Simulation summary

Calculations on I substituting for Se in WMoS3Se (space group P-3m1) (1 in 6) with DFT-LDA (remark: doubtful: it includes the strain energy of another functional's geometry) yield a substitution energy of 1.4 eV.
Calculations on HfSnO4 (space group I41/amd) with DSH yield a computed band gap of 5.3 eV.
Calculations on an indium-for-silicon substitution in SiS2 (space group P2_1/c, No. 14) (6.25% In) with r2SCAN+D3(BJ) yield a net spin moment of the cell of 1 μB and a largest spin moment on one atom of 0.173 μB.
Calculations on a neutral H vacancy (site 1 of 2) in GeSH2 (space group Cm) (36-atom cell) with r2SCAN0 yield a computed gap between filled and empty levels of 2.048 eV, a net spin moment of the cell of 1 μB and a largest spin moment on one atom of 0.259 μB.
Calculations on a tin-for-indium substitution in Ca8PtIn2 (space group P-1, No. 2) (1 in 6) with r²SCAN yield a lattice constant a of 5.395 Å, a lattice constant b of 7.213 Å, a lattice constant c of 9.763 Å, a mean distance from the doped site to its 9 nearest neighbours of 3.364 Å and a change in volume per atom of -0.345 %.
Calculations on the (110) surface of YAgS2 (space group C2/m, No. 12) (11.5 Å film) with HSE yield a surface energy of 0.6 J/m2.
With GGA-PBEsol, we obtain for neutral boron in an interstitial position in Hf5Te8 (space group C2/m, No. 12) (26-atom cell) a density of states within about 0.4 eV of the Fermi level of 0.455 states/eV per atom.
With MVS, we obtain for the (001) surface of Ca2SiO4 (space group C2/c, No. 15) (8.9 Å film) an electron affinity of 1.8 eV.
Calculations on the (100) surface of V3PtN (space group C2/m, No. 12) (13.2 Å film) with vdW-DF-C09 (remark: doubtful: it includes the strain energy of another functional's geometry) yield a surface energy of 3.1 J/m2.
Calculations on a (0001) film of Ti2W3 (about 9 Å thick ({111} on the underlying cubic axes)) with GGA-PBEsol yield a work function of 3.5 eV.
With r2SCAN+D4, we obtain for a neutral missing fluorine atom in KBPO4F (space group Cc, No. 9) (48-atom cell) a net spin moment of the cell of 1 μB and a largest spin moment on one atom of 0.189 μB.
Calculations on Hf4Ti2PdSb (space group Pm, No. 6) with PET-OMat-S (machine-learned potential) yield a bulk modulus of 113 GPa.
Calculations on a titanium-for-yttrium substitution in Ba2CaYTe4 (space group P2/m, No. 10) (1 in 4) with HISS yield a net spin moment of the cell of 1.928 μB and a largest spin moment on one atom of 1.870 μB.
Calculations on a neutral missing gold atom in V2NiAu (space group P4/mmm, No. 123) (32-atom cell) with vdW-DF2 yield a density of states within about 0.4 eV of the Fermi level of 1.109 states/eV per atom.
Calculations on Se substituting for P (site 2 of 4) in In4GaP4Sb (space group Cm) (1 in 12) with HSE yield a substitution energy of 0.3 eV.
With HSE, we obtain for GdAuCu4 (space group F-43m) a density of states within about 0.4 eV of the Fermi level of 0.358 states/eV per atom, a spin polarisation near the Fermi level of -12.89 % and a largest spin moment on one atom of 7.108 μB.
Calculations on the (010) surface of VAu (space group P21/m) (6.9 Å film) with MACE-MPA-0 (machine-learned potential) (remark: doubtful) yield a surface energy of 1.2 J/m2.
Calculations on Cs4RbCuSb2 (space group R-3m, No. 166) with mBEEF (remark: doubtful: it includes the strain energy of another functional's geometry) yield a formation energy of -0.4 eV/atom.
Calculations on the (001) surface of BiAlO3 (space group Pcca, No. 54) (9.8 Å film) with HSE yield a computed smallest direct gap of 3.166 eV.
Calculations on a silicon-for-phosphorus substitution (site 2 of 2) in In3Al4P2As5 (space group P1, No. 1) (1 in 4) with r²SCAN yield a lattice constant a of 4.074 Å, a lattice constant b of 9.238 Å, a lattice constant c of 10.09 Å, a mean distance from the doped site to its 4 nearest neighbours of 2.528 Å and a change in volume per atom of 0.637 %.
With GGA-PBEsol, we obtain for Ni4Cu2Ag2InSn3 (space group Imm2, No. 44) a computed band gap of 0.0 eV.
Calculations on the (10-10) surface of ReO3 (space group P6/mmm, No. 191) (15.4 Å film) with r²SCAN yield a mean distance to the nearest neighbour of 1.955 Å, a distance between the film's outermost nuclei of 14.48 Å and a shortest distance between two atoms of 1.861 Å.
Calculations on ZrIrSn (space group Pnma, No. 62) with r²SCAN yield a density of states within about 0.4 eV of the Fermi level of 0.477 states/eV per atom.
With HISS, we obtain for the (110) surface of TiPd (space group P4/mmm, No. 123) (3.9 Å film) a work function of 3.9 eV.
With GGA-PBEsol, we obtain for a strontium-for-barium substitution (site 2 of 2) in Ba3Sc2BiO9 (space group P-3m1, No. 164) (1 in 6) a substitution energy of 0.2 eV.
Calculations on a neutral Mg-on-Al antisite in NaMg2AlS4 (space group I-42m) (64-atom cell, from the pure elements) with PET-OMat-S (machine-learned potential) yield a formation energy of 0.6 eV.
Calculations on the (110) surface of MgRuIrSn (space group F-43m, No. 216) (8.9 Å film) with DFT-LDA (remark: doubtful: it includes the strain energy of another functional's geometry) yield a surface energy of 2.1 J/m2.
Calculations on NaSrBO3 (space group C2/m, No. 12) with SevenNet-l3i5 (machine-learned potential) yield an elastic Debye temperature of 419.3 K.
With r²SCAN, we obtain for Y6NiSiGe (space group P-6, No. 174) a density of states within about 0.4 eV of the Fermi level of 1.171 states/eV per atom, a shear modulus (Hill average) of 25.42 GPa, a Young's modulus (Hill average) of 67.35 GPa, an energy of mixing from Y6NiSi2 and Y6NiGe2 in the P-62m structure of -0.602 meV/atom, a Poisson's ratio (Hill average) of 0.325 and a longitudinal speed of sound in a polycrystal of 4.374 km/s.
With HSE, we obtain for CoIn (space group P6/mmm, No. 191) a net magnetic moment of 0.8 μB/atom.
With GGA-PBEsol, we obtain for Co3Ni3Cu10 (space group Cmmm) a density of states within about 0.4 eV of the Fermi level of 1.090 states/eV per atom, a spin polarisation near the Fermi level of -64.44 %, a largest spin moment on one atom of 1.453 μB and an energy of mixing from Ni3Cu5 and Co3Cu5 in the Fmmm structure of 33.78 meV/atom.
With r²SCAN, we obtain for neutral zinc on the copper site (site 1 of 4) in Cu9ZnGa2 (space group P4/mmm, No. 123) (48-atom cell) a mean outward shift of the defect site's first shell of neighbours of 0.019 Å and a largest shift of a host atom of 0.038 Å.